Simulation summary

Calculations on C10H12Br8MnN6 (P-1) with r2SCAN+rVV10 yield a magnetic moment of 0.00 Bohr magnetons per atom. Calculations on intermetallic Sc5CoBi2 (Pbam) with r²SCAN yield a magnetic moment of 0.01 Bohr magnetons per atom. Calculations on intermetallic LaY9Sc2 (P4/mmm) with r²SCAN yield a magnetic moment of 0.00 Bohr magnetons per atom. Calculations on K3Ce3HfS8 (R-3m) with r2SCAN+rVV10 yield a magnetic moment of 0.07 Bohr magnetons per atom. With r²SCAN, we obtain for GdTi6Sn4 (R-3m) a magnetic moment of 0.05 Bohr magnetons per atom. Calculations on Ba6AgIn2N (P21/c) with r²SCAN yield a magnetic moment of 0.20 Bohr magnetons per atom. With r2SCAN+U+rVV10, we obtain for thallium chromium bromide (Tl5CrBr8) (Cmmm) a magnetic moment of 0.00 Bohr magnetons per atom. With r2SCAN+U, we obtain for EuAmZrVO6 (Cm) a magnetic moment of 1.50 Bohr magnetons per atom.